First-principles data

2H-MoSe2 (P63/mmc) with Ru on 4.17% of the Mo sites (6.7×10²⁰ cm⁻³), bulk layered crystal, periodic array of neutral dopants, at the undoped r2SCAN+rVV10 lattice, site symmetry mm2, no spin-orbit coupling by r2SCAN on r2SCAN+rVV10 geometries (remark: not checked against measurements; another form is close in energy, and other methods may prefer it) -> theoretical mean position of the lowest impurity band within the gap above E_VBM 0.44 eV, theoretical E_IB,bottom − E_V for the lowest impurity band in the gap 0.34 eV, theoretical top of the lowest impurity-state band in the gap above the valence band maximum 0.49 eV, filling of the lowest impurity band in the gap 100 %, Ru contribution to the lowest impurity band within the band gap 19 %, percentage of the lowest in-gap impurity band on the neighbors of Ru 11 %